First-principles data

| Compound | Space group | System | Theory | Remark | Highest-frequency Γ mode without LO–TO splitting [cm-1] |
|---|---|---|---|---|---|
| WC-type ZrS | P-6m2 | +2% biaxial strain in the (10-10) plane, other dimensions held | LDA | without LO-TO splitting | 320 |
| rhombohedral ordered In$_{0.4}$Al$_{0.6}$As$_{0.6}$P$_{0.4}$ | R3m | 1.5 GPa | PBEsol | without LO-TO splitting | 451 |
| tetragonal K$_{2}$TiBr$_{4}$Cl$_{2}$ | I4/mmm | - | r2SCAN | without LO-TO splitting | 355 |
| trigonal CsScGeBr$_{6}$ | P312 | strained +4.5% in shear between [11$\bar{2}$0] and [0001] | r2SCAN+D3(BJ) | without LO-TO splitting | 257 |
| trigonal Ta$_{2}$Nb$_{2}$CN | P3m1 | -1% (11$\bar{2}$0) biaxial strain | PBEsol | without LO-TO splitting | 675 |
| orthorhombic In$_{2}$B$_{3}$P$_{5}$ | Imm2 | - | PET-OMAD-S (machine-learned potential) | without LO-TO splitting | 725 |
| monoclinic ordered GeS$_{1.5}$Se$_{0.5}$ | Pm | - | r2SCAN+rVV10 | without LO-TO splitting | 380 |
| Ti2WAl9 | Fmmm | - | EAM (force field) | doubtful: it relaxed to a cell whose proportions differ from the given one's by over 8%; without LO-TO splitting | 299 |
| rhombohedral Ti$_{6}$WO$_{12}$ | R$\bar{3}$ | - | PBEsol | without LO-TO splitting | 616 |
| ZrTiNi | P4/nmm | on the lattice of ZrTiPd | HSE06 | without LO-TO splitting | 271 |
| orthorhombic Sr$_{3}$Fe$_{2}$O$_{5}$ | Immm | 4 GPa | PBEsol | doubtful; without LO-TO splitting | 613 |
| trigonal ScInAlN$_{3}$ | P3m1 | - | PBEsol | without LO-TO splitting | 662 |